{"formula": "AlInCr4C2", "sg": "P-6m2", "case": "(11-20) surface, 4.3 Å film", "xc": "PBEsol", "work function [eV]": 4.1}